Crystal	Symmetry	System	Method	Remark	Result	experimental value
Nb2TaCrN4	R-3m, no. 166	-	MACE-MPA-0 (machine-learned potential)	-	bulk modulus B0 294 GPa	-
KCsCl2	R-3m, no. 166	(0001) plane strained biaxially by +0.5%	GW (G0W0@PBE)	-	calculated smallest direct gap 7.654 eV	-
Ti3La2Li2Se10	I4/mmm, no. 139	at a pressure of 4 GPa	DFT-r2SCAN	-	average DOS within approximately ±0.4 eV of the Fermi level 0.139 states/eV per atom	-
MnCo4Ni3	P-4m2	+2% uniaxial strain along [001], other dimensions held	DFT-PBE	-	magnetic moment per atom 1.49 Bohr magnetons per atom	-
In2MgAs2	R-3m, no. 166	-	PET-MAD-S 1.6 (machine-learned potential)	-	formation energy -0.42 eV per atom	-
rock-salt ZrC	Fm-3m	-	CHGNet 0.3.0 (machine-learned potential)	without LO-TO splitting	ω_max(Γ) 349 cm-1	zone-centre TO phonon = 13 THz (zone-centre optical mode, TO and LO not distinguished)
NiCoFe	I4mm, no. 107	-	DFT (LDA)	doubtful: it includes the strain energy of another functional's geometry	formation energy 0.06 eV per atom	-
Ga4MgCdO8	F-43m, no. 216	(001) plane strained biaxially by +1%	HSE06@PBE	-	calculated smallest direct gap 3.783 eV	-